DFT results

At the HSE06 level, Ag2 Eu1 Ga1 Ge1 [No. 107] shows a magnetic moment of 1.44 μB per atom.
According to PBEsol, Ag1 Hg1 P1 S4 [No. 7] has a mean electronic relative permittivity of 7.897 and a long-wavelength refractive index (mean over directions) of 2.810.
At the v2-sregTM level, TaTi2Mo5 [I4/mmm] shows a computed band gap of 0.00 eV.
According to PET-OMat-S (machine-learned potential), kotulskite (PdTe) (under uniaxial strain of -2.25% in the [0001] direction, other dimensions fixed) (remark: without LO-TO splitting) has a highest zone-center phonon of 195 cm⁻¹.
At the LDA level, As1 K3 Na6 P2 [No. 71] shows a formation energy of -0.37 eV per atom.
According to TASK, As3 C2 Cu1 [No. 63] has a density of states within about 0.4 eV of the Fermi level of 0.310 states/eV per atom.
According to PBEsol, Ga2 Te5 [No. 87] (remark: without LO-TO splitting) has a highest zone-center phonon of 231 cm⁻¹.
At the MS1 level, Ga5 Pd1 Sc1 [No. 123] shows a formation energy of -0.56 eV per atom.
At the r2SCAN level, zinc blende ZnO (under uniaxial strain of -2.4% in the [110] direction, other dimensions fixed) shows a lowest optical phonon at the zone centre (negative if imaginary) of 402.9 cm⁻¹.
At the r2SCAN level, Cd4 Mg1 Se5 [No. 160] (-2.4% (0001) biaxial strain) shows a volume of 27.6 Å³ per atom.
According to r2SCAN, Cd1 In2 Li2 Se6 Zn1 [No. 1] has a formation energy of -0.96 eV per atom.
According to r2SCAN, Ag1 Cu2 Sb1 Te4 [No. 121] (+1.5% (110) biaxial strain) has a lowest optical phonon at the zone centre (negative if imaginary) of 39.65 cm⁻¹.
According to r2SCAN, Ga2 In1 P3 [No. 119] (+2.4% (001) biaxial strain) has a volume of 22.5 Å³ per atom.
Measurements on unstrained MnCo2Si (full-Heusler, Fm-3m) find a band gap of 0 eV (metallic, no gap). At the HSE06 level, L21 MnCo2Si (+4.5% (110) biaxial strain, out-of-plane dimension fixed) shows a computed band gap of 0.00 eV.
According to PET-OMat-S (machine-learned potential), Ni1 O4 Sr3 [No. 167] has a bulk modulus of 82 GPa.
According to SCAN, Ge1 Hg2 P4 Sn1 [No. 82] has a computed band gap of 0.00 eV.
At the rSCAN level, Cs1 I3 Tl2 [No. 164] (in the unit cell of CsK2I3) shows a computed band gap of 2.99 eV.
According to PET-OMAD-S (machine-learned potential), B3 Cr1 [No. 166] has a bulk modulus of 260 GPa.
At the r2SCAN level, Cu2 Ni1 Sr1 [No. 160] shows a lowest optical phonon at the zone centre (negative if imaginary) of 62.27 cm⁻¹.
According to PBEsol, Al2 C3 Ta1 [No. 164] (+1% (10-10) biaxial strain) has a density of states within about 0.2 eV of the Fermi level of 0.298 states/eV per atom, an energy relative to the unstrained cell of 2.824 meV/atom and a mean in-plane stress, positive in tension of 4.372 GPa.
At the r2SCAN level, Pt2CdB [P-3m1] (remark: doubtful: it relaxed to a cell whose proportions differ from the given one's by over 8%) shows an elastic constant C44 of 26.01 GPa, a Drude plasma energy (mean over directions) of 5.599 eV, a Drude plasma energy (in the basal plane) of 5.370 eV, a Drude plasma energy (along c) of 6.030 eV, a resistivity times mean free path, ρλ (mean over directions) of 12.11 10⁻¹⁶ Ω m² and a resistivity times mean free path, ρλ (in the basal plane) of 12.23 10⁻¹⁶ Ω m².
At the rVV10 level, Cr2 S3 Se1 [No. 156] (at a pressure of 4 GPa) (remark: without LO-TO splitting) shows a highest zone-center phonon of 485 cm⁻¹.
According to PBEsol, Al5P2AsN2 [I-4m2] has a lowest optical phonon at the zone centre (negative if imaginary) of 74.38 cm⁻¹, a mean electronic relative permittivity of 8.338 and a long-wavelength refractive index (mean over directions) of 2.888.
According to vdW-DF-cx, O6 Sr2 V1 W1 [No. 225] (remark: not the ground state) has a density of states within about 0.2 eV of the Fermi level of 0.398 states/eV per atom, a spin polarisation near the Fermi level of 30.24 % and a largest spin moment on one atom of 0.758 μB.